one B atom on free-standing monolayer 1H-MoS2 with O in place of one S of the upper face (at the transition state for passing through) was studied in r²SCAN+rVV10 (remark: bonds of the sheet break open), where its calculated HOMO–LUMO gap at the Γ point in a periodic sheet of 81 atoms equals 0.59 eV.